Calculated properties

| crystal | theory | remark | ΔrH(298 K) [kJ mol⁻¹] | reaction free energy at 298 K and 1 bar [kJ mol⁻¹] | reaction free energy at 500 K and 1 bar [kJ mol⁻¹] | reaction free energy at 700 K and 1 bar [kJ mol⁻¹] |
|---|---|---|---|---|---|---|
| gas-phase reaction B(NHMe)3 → BH(NHMe)2 + HN=CH2 | ωB97M-V//PBE0-D3(BJ) | not checked against measurements | 176.4 | 126 | 92 | 59 |